Simulation summary

## gaseous CoCl3, name: cobalt trichloride
PBE0-D3(BJ)//ωB97X-D3(BJ) results
remark: not checked against measurements
vertical ionization energy: 11.08 eV
IE_ad (rearranged cation structure): 10.81 eV
EA (vertical): 3.96 eV
adiabatic electron affinity: 4.29 eV

## aqueous conversion of [VO(C6H5O2)(OH)(H2O)2]⁺ (distorted octahedral, singlet, ligand bound by 1 phenolic O and 1 phenolic OH, protonated at coordinated phenolic O) to [VO(C6H5O2)(OH)(H2O)3]⁺ (octahedral, singlet, ligand bound by 1 phenolic O, protonated at phenolic O), balanced by liquid water; ligand, in any protonation state: catecholate
ωB97M-V/SMD//B3LYP-D4 with no outer waters results
remark: not checked against measurements
standard-state Gibbs free energy change (25 °C): 13.4 kJ/mol